Computed values

- rhombohedral ordered Cd₀.₅Zn₀.₅S₀.₅Se₀.₅ (R3m): Stillinger-Weber (force field) lowest Γ-point phonon frequency excluding acoustic modes (imaginary reported as negative) 89.44 1/cm
- Mo2VN3 (Cmc21): MACE-MPA-0 (machine-learned potential) lowest Γ-point phonon frequency excluding acoustic modes (imaginary reported as negative) 106.6 1/cm
- LiNi3Cu3Ge (Amm2): MACE-MPA-0 (machine-learned potential) lowest Γ-point phonon frequency excluding acoustic modes (imaginary reported as negative) 90.11 1/cm
- tetragonal lutetium tantalate (P4̄m2): PBEsol lowest Γ-point phonon frequency excluding acoustic modes (imaginary reported as negative) -144.8 1/cm
- cubic Na₃OCl (Pm3̄m): PBEsol lowest Γ-point phonon frequency excluding acoustic modes (imaginary reported as negative) 75.60 1/cm, average high-frequency dielectric constant 2.933, polarization-averaged long-wavelength refractive index 1.713, n_e − n_o 0.000
- 3C-silicon carbide, +3% biaxial strain in the (001) plane: PBE lowest Γ-point phonon frequency excluding acoustic modes (imaginary reported as negative) 738.8 1/cm
- orthorhombic Ba₂FeVO₆ (Pmm2): MACE-MPA-0 (machine-learned potential) lowest Γ-point phonon frequency excluding acoustic modes (imaginary reported as negative) -309.8 1/cm
- ZrSnS4, sheet, +1.6% uniaxial strain in its plane, at right angles to a shortest lattice vector: PET-MAD-S 1.6 (machine-learned potential) lowest Γ-point phonon frequency excluding acoustic modes (imaginary reported as negative) 55.99 1/cm
- hexagonal ordered InGa₀.₅Al₀.₅O₃ (P6̄m2): LDA lowest Γ-point phonon frequency excluding acoustic modes (imaginary reported as negative) 89.40 1/cm
- CuAu-ordered GaP₀.₅As₀.₅: SCAN (remark: doubtful: the result may have an error that comes from the set-up or the analysis) lowest Γ-point phonon frequency excluding acoustic modes (imaginary reported as negative) 174.6 1/cm
- cubic ZrO2 (Fm-3m), at 4 GPa: r2SCAN lowest Γ-point phonon frequency excluding acoustic modes (imaginary reported as negative) 259.2 1/cm
- trigonal ordered In₀.₅Ga₀.₅Sb (P3m1), at 1.5 GPa: PET-OMAD-S (machine-learned potential) lowest Γ-point phonon frequency excluding acoustic modes (imaginary reported as negative) 30.29 1/cm
- rhombohedral Ba₂LaSbO₆ (R3̄), +2% biaxial strain in the (0001) plane, other dimensions held: PET-OMat-S (machine-learned potential) lowest Γ-point phonon frequency excluding acoustic modes (imaginary reported as negative) 53.90 1/cm
- hexagonal CdPb (P6̄m2): PET-MAD-S 1.6 (machine-learned potential) lowest Γ-point phonon frequency excluding acoustic modes (imaginary reported as negative) 29.74 1/cm
- Mg2CdSnO4 (Pm): rev-vdW-DF2 lowest Γ-point phonon frequency excluding acoustic modes (imaginary reported as negative) 85.41 1/cm
- rhombohedral MgSnBi₂ (R3m): PET-MAD-S 1.6 (machine-learned potential) lowest Γ-point phonon frequency excluding acoustic modes (imaginary reported as negative) 21.01 1/cm